Computed values

YNdBr3 [C2/m] was studied in DD-r2SCANH (remark: 4f levels left out), where its calculated E_g equals 1.3 eV.
Within Boltzmann equation in r2SCAN, NiPtF6 [R-3] is found to have an off-diagonal fraction κ_OD/κ_L at 300 K (BTE, r2SCAN) of 2.00 % and an average relative linewidth ⟨Γ/ω⟩ at 300 K from the r2SCAN phonon Boltzmann equation of 2.30 %.
Within Boltzmann equation in r2SCAN, with Au's mass set to 63.5, Au3Y3Sb4 [I-43d] (temperature: 300, mass of: Au, mass: 63.5) is found to have a wave-like tunneling fraction of the lattice thermal conductivity at 300 K from the Boltzmann transport equation in r2SCAN with the mass of one element altered of 11.67 %, a four-phonon contribution to the total scattering rate of heat-carrying phonons at 300 K with one element's mass modified (BTE, r2SCAN) of 5.8 %, a phonon MFP at 50% κ_L accumulation at 300 K from the r2SCAN BTE with the atomic mass of one element modified of 29.4 nm, a κ_ph,a (300 K, r2SCAN BTE, modified mass for one atomic species) of 1.87 W/mK, a κ_l,b (300 K, BTE, r2SCAN, mass substitution on one element) of 1.87 W/mK and a r²SCAN Boltzmann transport lattice thermal conductivity κ_lat along c at 300 K with an artificial mass for one element of 1.87 W/mK.
Within r2SCAN, Sn6SiO8 [P63mc] is found to have a mass per unit volume of 5.24 g/cm^3, an energy above the convex hull of competing phases of 45 meV per atom and a cohesive energy of the solid of 4.81 eV/atom.